First-principles data

We ran r2SCAN+rVV10 on rescaled PBEsol geometries on the Ag solute atom at the (111) surface of Co (#225) (Ag dopant occupying a step-edge Co lattice site, one dopant per 7.3 Å step length, non-reconstructed (332) vicinal slab, 11.3 Å terraces, close-packed B-step with a triangular microfacet) and found that its local magnetic moment on Ag is 0.0 μB.